The removal of one surface atom as SiCl4(g) on chlorine-modified α-quartz SiO2(0001), obtained from the bare siloxane-terminated surface by replacing 2.8 O/nm² with 2 Cl apiece (1.44 nm² cell) was studied in r2SCAN+rVV10 (remark: not checked against measurements; a rebuilt layer, which a real surface needn't reach; an upper bound), where its lowest-energy removal cost among the sites examined, any ligands taken off the surface equals 9.17 eV.
A surface N atom (bonded to 2 H and Hf, and to C of the adsorbate; 0.7 Å above the adsorbate-free surface's top heavy atom) beside intact adsorbed hexafluoroacetylacetone (enol) on aminated (001) surface of monoclinic HfO2 with 3.8 bridging NH2 and 3.8 bridging OH groups per nm² (coverage 0.95 per nm²) was studied in PBEsol ΔSCF on r2SCAN+rVV10 geometries (remark: its lab check passed, but had no case like this; the surface is metastable, as it has a lower form; at best metastable, as a reacted form is lower; a bond of the surface opens), where its BE(N 1s) relative to E_vac of the surface prior to adsorption (single-line experimental calibration) equals 404.20 eV.